{"compound": "ZnO(0001) (wurtzite, hydroxylated, 5.6 bridging OH/nm²)", "system": "surface Zn atom (bonded to 3 O, and to O of the adsorbate; 1.4 Å below the adsorbate-free surface's top heavy atom) beside intact adsorbed iPrOH, coverage 0.92 × 10¹⁴ cm⁻²", "method": "r2SCAN+rVV10", "remark": "the slab has an unscreened polarization field; at best metastable, as a reacted form is lower; a bond of the surface opens", "shortest Zn–O bond length [Å]": 1.93, "longest Zn–O bond length [Å]": 1.98, "distance from surface Zn to the bonded O atom of the adsorbate [Å]": 2.02}